DFT results

crystal, symmetry, case, theory, remark, result, experimental value
Pt2Al3, "P-3m1, #164", "neutral Al-site vacancy (6-fold site), 30-atom cell, Al-rich growth conditions", PET-OMAD-S (machine-learned potential), -, defect formation enthalpy ΔH_f 2.26 eV, -
WMoO6, Amm2, "sheet, 1 layer", DFT-LDA, doubtful, ionisation energy 8.33 eV, -
fluorite-type NiSi2, -, "(111) facet, 9.4 Å thick film", GGA-PBE, -, specific surface energy 1.01 J/m2, -
MoN, "P63/mmc, #194", "(10-10) facet, 7.4 Å thick film", BLYP, -, electron work function 4.22 eV, MoN (phase not stated): work function 5.33 eV (capacitor top electrode material)
BiSbSeTe2, "R3m, #160", "two-dimensional (2D) nanosheet, 3-layer stack", DFT-LDA, -, "calculated direct gap E_g,dir 0.237 eV", -
ordered Hf0.75Ti0.25N, "Cm, #8", -, optB88-vdW, -, D(E) averaged from about 0.4 eV below to about 0.4 eV above E_F 0.295 states/eV per atom, -
β-Cu2HgI4, -, -, SevenNet-0 (machine-learned potential), -, formation enthalpy -0.36 eV/atom, -
Ag2ZnSiO4, "Pc, #7", -, WC, doubtful: it includes the strain energy of another functional's geometry, formation enthalpy -1.39 eV/atom, -